Computed values

Within PBE+SOC, an ultrathin sheet of ordered W0.5Mo0.5Se2 (+3% biaxial strain in its plane) is found to have an ionization potential of 5.23 eV. Within GGA-PBE, an ultrathin sheet of O3Br is found to have an ionization potential of 8.13 eV. An ultrathin sheet of GeS (-1.2% uniaxial strain in its plane, at right angles to a shortest lattice vector) was studied in GGA-PBE, where its ionization potential equals 4.53 eV. An ultrathin sheet of Sb2Se2Te was studied in GGA-PBEsol (remark: doubtful), where its ionization potential equals 5.45 eV.